Simulation summary

Task: estimate the r2SCAN with HSE06's shift result for amorphous Hf92Y8 oxide (remark: a learned potential made the glass).
Answer: calculated optical gap E_opt from Tauc extrapolation 5.51 eV and n(633 nm) 2.101

Q: What does r2SCAN with HSE06's shift give for amorphous HfO1.021N0.653 (remark: a learned potential made the glass)?
A: The calculated optical gap E_opt from Tauc extrapolation is 3.50 eV and the n(633 nm) is 2.413.

Q: What does r2SCAN with HSE06's shift give for amorphous In45Ge24Sn23W8 oxide (remark: a learned potential made the glass)?
A: The calculated optical gap E_opt from Tauc extrapolation is 2.93 eV and the n(633 nm) is 1.995.

Q: What does r2SCAN with HSE06's shift give for amorphous Y59Al41 oxide (remark: a learned potential made the glass)?
A: The calculated optical gap E_opt from Tauc extrapolation is 5.57 eV and the n(633 nm) is 1.868.